Computed values

r2SCAN run on Sc₂SiO₅ in P-1, (010) surface finished: ionization potential = 6.71 eV
r2SCAN run on CaCd(CO₃)₂ in R-3, (10-14) surface finished: ionization potential = 6.32 eV
r2SCAN run on CaAs2O6 in P-31m, (10-11) surface finished: ionization potential = 7.39 eV
r2SCAN run on SrCrO₄ in I4₁/a, (213) surface, no spin finished: ionization potential = 7.47 eV
r2SCAN+U run on Li₂BiCo₃O₈ in R-3m, (0001) surface, no spin finished: ionization potential = 4.53 eV
r2SCAN run on Cd4BeTe5 in I-4, (210) surface finished: ionization potential = 5.53 eV
r2SCAN+D4 run on Sc2GeI2 in R-3m, (0001) surface finished: ionization potential = 4.62 eV
r2SCAN+rVV10 run on Ga₂SiS in I-42d, (110) surface finished: ionization potential = 5.34 eV
r2SCAN+rVV10 run on Ho2SnI2 in P-3m1, (0001) surface (remark: 4f levels left out) finished: ionization potential = 4.19 eV
r2SCAN run on Sr₂Y₂O₅ in Cmce, (100) surface finished: ionization potential = 2.25 eV
r2SCAN+U run on ZnNi₄O₅ in C2/m, (31-2) surface finished: ionization potential = 5.19 eV
r2SCAN+rVV10 run on Sr₃Ga₂As₄ in C2/c, (10-1) surface finished: ionization potential = 3.86 eV
r2SCAN run on ScInS₃ in I4₁/amd, (001) surface finished: ionization potential = 6.08 eV
r2SCAN+rVV10 run on CsHoTe₂ in R-3m, (10-14) surface (remark: 4f levels left out) finished: ionization potential = 4.43 eV
r2SCAN+rVV10 run on sulphotsumoite (Bi₃Te₂S), (0001) surface finished: ionization potential = 5.22 eV
r2SCAN run on LaAuO3 in C2/m, (111) surface finished: ionization potential = 5.76 eV